Computed values

iron oxyfluoride [Pmn21], transition: Néel
functional: r2SCAN+U fit to orders
Curie–Weiss temperature ΘCW from exchange parameters fitted to magnetic orderings: -1204 K